Calculated properties

Within r2SCAN meta-GGA, NaNdP2S6 in P-1 is found to have an electron mass 13° off the [01−1] direction of 0.97 m0, a conduction-band effective mass 13° off the bc-plane normal of 1.3 m0 and an electron mass 19° off the [011] direction of 2.0 m0. K4SiO4 in P21/c was studied in r2SCAN meta-GGA, where its electron mass 3° off the [10−1] direction equals 0.52 m0 and its electron effective mass perpendicular to that direction equals 0.50 m0. NaLiS in P4/nmm was studied in r2SCAN meta-GGA, where its electron mass m* in the basal (ab) plane equals 0.36 m0 and its effective electron mass in the c direction equals 0.32 m0. Y5Si3N9 in Cmce was studied in r2SCAN meta-GGA, where its conduction-band effective mass along b equals 0.97 m0, its effective electron mass in the c direction equals 1.5 m0 and its electron effective mass along the a axis equals 4.3 m0. Cl4Cs2Sr in Pbam was studied in r²SCAN+rVV10, where its effective electron mass in the c direction equals 0.45 m0, its conduction-band effective mass along b equals 0.58 m0 and its electron effective mass along the a axis equals 0.60 m0. Within r2SCAN meta-GGA, Ag8S6Ti in Pmn21 is found to have an electron effective mass along the a axis of 0.35 m0, a conduction-band effective mass along b of 0.36 m0 and an effective electron mass in the c direction of 0.38 m0. Within r²SCAN+rVV10, BH4NaO4 in P21/c is found to have an electron mass 5° off the [101] direction of 0.54 m0, a conduction-band effective mass along b of 0.55 m0 and an electron mass 8° off the [10−1] direction of 0.58 m0. Within r2SCAN meta-GGA, O6PPbV in P21/c is found to have an effective mass of electrons at an angle of 11° to the crystallographic c axis of 23 m0 and a conduction-band effective mass along b of 25 m0.